Simulation summary

| Compound | Symmetry | Case | Functional | Remark | Result |
|---|---|---|---|---|---|
| BaCuP2O7 | P-1 | neutral O vacancy (site 4 of 7), supercell of 44 atoms | r2SCAN+D3(BJ) | - | net spin moment of the cell 4 μB; largest spin moment on one atom 0.739 μB |
| Mg2CdTe3 | Cc | substitutional Bi impurity at the Te site (site 1 of 3), 1 of 18 replaced | mBEEF | - | net spin moment of the cell 0.999 μB; largest spin moment on one atom 0.306 μB |
| hexagonal Mn3Ge | P6_3/mmc | substitutional Co impurity at the Ge site, 1 of 6 replaced | r²SCAN | doubtful | net spin moment of the cell 60.86 μB |
| CaSnO3 | P2_1/c | substitutional N impurity at the O site (next to 1 Sn), 1 of 24 replaced | r2SCAN+D3(BJ)-ATM | - | net spin moment of the cell 1 μB; largest spin moment on one atom 0.724 μB |
| LuVO4 | Cmcm | substitutional Ti impurity at the vanadium site, 1 of 6 replaced | r2SCAN+D3(BJ)-ATM | - | net spin moment of the cell 1 μB; largest spin moment on one atom 0.277 μB |
| beta-K2SO4-type Ba2SiO4 | - | substitutional Ga impurity at the Si site, 1 of 4 replaced | MS-PBEl | - | net spin moment of the cell 0.999 μB; largest spin moment on one atom 0.309 μB |
| KCN | Pmmn | substitutional S impurity at the N site, 1 of 8 replaced | PBEsol+SOC | - | net spin moment of the cell 1 μB; largest spin moment on one atom 0.329 μB; largest orbital moment on one atom, in size 0.021 μB |
| Rb2SrCaAs2 | P-4m2 | neutral Sr vacancy, supercell of 24 atoms | r2SCAN+rVV10 | - | net spin moment of the cell 2 μB; largest spin moment on one atom 0.317 μB |
| Fe-langasite Sr3Fe3Si2NbO14 | - | substitutional Ga impurity at the Si site, 1 of 6 replaced | r2SCAN+rVV10 | not the ground state | net spin moment of the cell 44 μB; largest spin moment on one atom 3.866 μB |
| SrCaCu2F8 | I-4 | neutral interstitial Cu, supercell of 24 atoms | r2SCAN+D3(BJ) | - | net spin moment of the cell 3 μB; largest spin moment on one atom 0.688 μB |
| KFeSSe | P2 | neutral Se vacancy, supercell of 32 atoms | vdW-DF2 | - | net spin moment of the cell 0.009 μB; largest spin moment on one atom 2.819 μB |
| Tl4SiS4 | Cc | substitutional Cd impurity at the Tl site (site 1 of 4), 6.25% Cd doping | LDA | - | net spin moment of the cell 0.927 μB; largest spin moment on one atom 0.334 μB |